Simulation summary

We ran r²SCAN+rVV10 with HSE06 band edges on BeTe(110) [F-43m] on a SiS2(010) [Ibam] substrate, coincidence cell 3 and found that its valence band offset (BeTe relative to SiS2) is 1.45 eV and its conduction band offset (BeTe relative to SiS2) is -0.0413 eV.

We ran r²SCAN+rVV10 with HSE06 band edges on Pbam Ca2SnO4(010) on P63mc GaN(0001)A and found that its valence band offset (Ca2SnO4 relative to GaN) is -1.24 eV and its conduction band offset (Ca2SnO4 relative to GaN) is 0.0370 eV.